Within detailed balance with unit sticking on rev-vdW-DF2, CH2CCH2 adsorbed on Ni-terminated δ-Ni2Si(100) (axes b < a < c) (remark: this method missed its lab check on binding energies) is found to have a log₁₀ of the desorption rate coefficient in s⁻¹ at 200 °C of -0.7, a log₁₀ of the desorption rate coefficient in s⁻¹ at 300 °C of 2.4 and a log₁₀ of the desorption rate coefficient in s⁻¹ at 400 °C of 4.6.
Within rev-vdW-DF2, a 4-atom Ta cluster on bare AlN(10-10) (unreacted with the surface) (remark: the same calculation in r2SCAN+rVV10 missed its lab check; the flat form isn't level) is found to have an energy of the heaped or upright form less the flat-lying form of 0.74 eV.